Computed values

r2SCAN molecular dynamics predicts that the recoil ejection of HF from the surface of rearranged form of amorphous HfO2 with F, then modified (added HF: 5.0 per nm²) (1.19 nm² cell, 0 K, one simulation of a 1.587 eV kick along the outward normal to the whole HF unit, which is anchored by 1 F-Hf bond and whose F sits 2.49 Å below the top atom) (remark: may be off, as the trajectory didn't conserve energy well; a learned potential made the glass) has a normal kinetic energy of HF at 13.3 fs of 1.31 eV, a normal kinetic energy of HF at 28.3 fs of 1.03 eV, a normal kinetic energy of HF at 46.3 fs of 0.79 eV, a normal kinetic energy of HF at 64.3 fs of 0.64 eV, a normal kinetic energy of HF at 85.3 fs of 0.52 eV and a normal kinetic energy of HF at 109.3 fs of 0.41 eV.